## gaseous NbO2Br, name: bromodioxoniobium
binary-encounter-Bethe (BEB) theory on G0W0 levels//ωB97X-D3(BJ) results
remark: not checked against measurements
total ionization cross section at an incident electron energy of 100 eV: 11.4 Å²
total ionization cross section at an incident electron energy of 200 eV: 9.29 Å²
total ionization cross section at an incident electron energy of 500 eV: 5.58 Å²
total ionization cross section at an incident electron energy of 1000 eV: 3.41 Å²

## gaseous WCl5(NHtBu), name: (tert-butylamido)pentachlorotungsten
binary-encounter-Bethe (BEB) theory on G0W0 levels//ωB97X-D3(BJ) results
remark: not checked against measurements
total ionization cross section at an incident electron energy of 100 eV: 34.9 Å²
total ionization cross section at an incident electron energy of 200 eV: 27.2 Å²
total ionization cross section at an incident electron energy of 500 eV: 15.7 Å²
total ionization cross section at an incident electron energy of 1000 eV: 9.44 Å²

## gaseous CuCl, name: copper monochloride
binary-encounter-Bethe (BEB) theory on G0W0 levels//ωB97X-D3(BJ) results
remark: not checked against measurements
total ionization cross section at an incident electron energy of 100 eV: 6.89 Å²
total ionization cross section at an incident electron energy of 200 eV: 6.29 Å²
total ionization cross section at an incident electron energy of 500 eV: 4.31 Å²
total ionization cross section at an incident electron energy of 1000 eV: 2.81 Å²

## gaseous B(OMe)3, name: trimethoxyborane
binary-encounter-Bethe (BEB) theory on G0W0 levels//ωB97X-D3(BJ) results
remark: not checked against measurements
total ionization cross section at an incident electron energy of 100 eV: 15.6 Å²
total ionization cross section at an incident electron energy of 200 eV: 12.9 Å²
total ionization cross section at an incident electron energy of 500 eV: 7.81 Å²
total ionization cross section at an incident electron energy of 1000 eV: 4.79 Å²

## gaseous ZnMe(OAc), name: (acetato)(methyl)zinc
binary-encounter-Bethe (BEB) theory on G0W0 levels//ωB97X-D3(BJ) results
remark: not checked against measurements
total ionization cross section at an incident electron energy of 100 eV: 13.4 Å²
total ionization cross section at an incident electron energy of 200 eV: 11.6 Å²
total ionization cross section at an incident electron energy of 500 eV: 7.50 Å²
total ionization cross section at an incident electron energy of 1000 eV: 4.77 Å²

## gaseous SiHFBr2, name: dibromofluorosilane
binary-encounter-Bethe (BEB) theory on G0W0 levels//ωB97X-D3(BJ) results
remark: not checked against measurements
total ionization cross section at an incident electron energy of 100 eV: 11.5 Å²
total ionization cross section at an incident electron energy of 200 eV: 8.95 Å²
total ionization cross section at an incident electron energy of 500 eV: 5.18 Å²
total ionization cross section at an incident electron energy of 1000 eV: 3.13 Å²

## gaseous BMe3(PH3), name: trimethyl(phosphine)boron
binary-encounter-Bethe (BEB) theory on G0W0 levels//ωB97X-D3(BJ) results
remark: not checked against measurements
total ionization cross section at an incident electron energy of 100 eV: 16.7 Å²
total ionization cross section at an incident electron energy of 200 eV: 12.8 Å²
total ionization cross section at an incident electron energy of 500 eV: 7.26 Å²
total ionization cross section at an incident electron energy of 1000 eV: 4.34 Å²

## gaseous OEt, name: ethoxyl radical
binary-encounter-Bethe (BEB) theory on G0W0 levels//ωB97X-D3(BJ) results
remark: not checked against measurements; a structure keeps a stray imaginary mode
total ionization cross section at an incident electron energy of 100 eV: 7.18 Å²
total ionization cross section at an incident electron energy of 200 eV: 5.89 Å²
total ionization cross section at an incident electron energy of 500 eV: 3.54 Å²
total ionization cross section at an incident electron energy of 1000 eV: 2.17 Å²

## gaseous PO2I, name: iododioxophosphorus
binary-encounter-Bethe (BEB) theory on G0W0 levels//ωB97X-D3(BJ) results
remark: not checked against measurements
total ionization cross section at an incident electron energy of 100 eV: 9.93 Å²
total ionization cross section at an incident electron energy of 200 eV: 7.96 Å²
total ionization cross section at an incident electron energy of 500 eV: 4.71 Å²
total ionization cross section at an incident electron energy of 1000 eV: 2.86 Å²

## gaseous SiEt2Cl2, name: dichlorodiethylsilane
binary-encounter-Bethe (BEB) theory on G0W0 levels//ωB97X-D3(BJ) results
remark: not checked against measurements
total ionization cross section at an incident electron energy of 100 eV: 20.9 Å²
total ionization cross section at an incident electron energy of 200 eV: 16.2 Å²
total ionization cross section at an incident electron energy of 500 eV: 9.28 Å²
total ionization cross section at an incident electron energy of 1000 eV: 5.57 Å²

## gaseous CHFCl2, name: dichlorofluoromethane
binary-encounter-Bethe (BEB) theory on G0W0 levels//ωB97X-D3(BJ) results
remark: not checked against measurements
total ionization cross section at an incident electron energy of 100 eV: 9.43 Å²
total ionization cross section at an incident electron energy of 200 eV: 7.68 Å²
total ionization cross section at an incident electron energy of 500 eV: 4.59 Å²
total ionization cross section at an incident electron energy of 1000 eV: 2.80 Å²

## gaseous HfCl3(NSi2H6), name: trichloro(disilylamido)hafnium
binary-encounter-Bethe (BEB) theory on G0W0 levels//ωB97X-D3(BJ) results
remark: not checked against measurements
total ionization cross section at an incident electron energy of 100 eV: 23.3 Å²
total ionization cross section at an incident electron energy of 200 eV: 17.9 Å²
total ionization cross section at an incident electron energy of 500 eV: 10.2 Å²
total ionization cross section at an incident electron energy of 1000 eV: 6.11 Å²